At the HSE06 level, La2OSe2 (space group P-3m1, no. 164) shows a calculated direct band gap of 2.83 eV.

At the PBE level, IrF9 (space group R-3, no. 148) shows a mean atomic volume of 29.7 Å3/atom.

At the PBE level, Nd3Tl (space group Pm-3m, no. 221) shows a density of 8.45 g/cc, an E_compound − E_competing phases of 5 meV per atom and a N(EF) of 1.60 per eV per atom.

According to r2SCAN, strontium gallium tantalate (space group I4/m, no. 87) has a density of 7.07 g/cc, an E_compound − E_competing phases of -35 meV per atom and a crystal binding energy relative to isolated atoms of 6.19 eV atom⁻¹.

At the r²SCAN+rVV10 level, OsWO2Cl6 (space group Pc, no. 7) shows a formation energy per atom of -1.14 eV atom⁻¹.

At the PBE level, Ti3Sb (space group I4/mcm, no. 140) shows a magnetization M of 0.00 Bohr magnetons per atom.

According to r²SCANh, LaBiO2Cl2 (space group P21/m, no. 11) has a mean atomic volume of 19.4 Å3/atom.

At the r²SCANh level, Li3Al3Se4S2 (space group Pna21, no. 33) shows a calculated direct band gap of 4.66 eV, a density of 3.03 g/cc and an E_compound − E_competing phases of 5 meV per atom.

At the r2SCAN level, KTa(PO4)2 (space group C2/m) shows a density of 3.78 g/cc, an E_compound − E_competing phases of -6 meV per atom and a crystal binding energy relative to isolated atoms of 5.86 eV atom⁻¹.

At the r²SCAN+U level, Zn2FeO3 (space group Cmc21) shows a mean atomic volume of 12.0 Å3/atom.

According to PBE, Ac2O2Se (space group P-3m1, no. 164) has a magnetization M of 0.00 Bohr magnetons per atom.

According to r2SCAN, Li2CoOS (space group Pmc21) has a density of 3.47 g/cc and a crystal binding energy relative to isolated atoms of 4.10 eV atom⁻¹.

At the r2SCAN level, CeNiSi2 (space group Cmcm) shows a magnetization M of 0.00 Bohr magnetons per atom.

According to r²SCAN+rVV10, SrEu(CO3)2 (space group R3m, no. 160) (remark: the magnetic order is undecided) has a magnetization M of 0.70 Bohr magnetons per atom.

According to r2SCAN, HfMnIr2 (space group Fm-3m, no. 225) has a formation energy per atom of -0.81 eV atom⁻¹.

At the r²SCAN+rVV10 level, lead(II) tungstate (space group I41/amd, no. 141) shows a magnetization M of 0.00 Bohr magnetons per atom.